crystal & symmetry & method & result \\
\hline
cubic RhSi(111) deposited on cubic CdF$_{2}$(111) & - & r2SCAN+rVV10 & smallest cross-interface atomic separation 2.31 Å \\
Fm-3m NaI(100) on P42/m PdS(001) & - & r2SCAN+rVV10 with HSE06 band edges & barrier height for holes going from NaI to PdS -0.449 eV; barrier height for electrons going from PdS to NaI 3.14 eV \\
tetragonal K$_{4}$InBr$_{4}$Cl & I4/m, tetragonal & r2SCAN+rVV10 & magnetization M 0.0 μB per atom \\
F-43m CuI(110) on P21/m HfSe3(001) & - & r2SCAN+rVV10 & W$_{sep}$ 0.134 J/m²; smallest cross-interface atomic separation 2.46 Å; interface dipole 0.370 eV \\